First-principles data

When the Gd2BiO2(001)/cubic cadmium selenide (100) interface is calculated with r²SCAN+rVV10 with HSE06 band edges (remark: this method failed a lab check: a barrier's change between two metals on one substrate; 4f levels left out), the Ec − EF at the interface is -0.426 eV and the EF − Ev at the interface is 1.82 eV.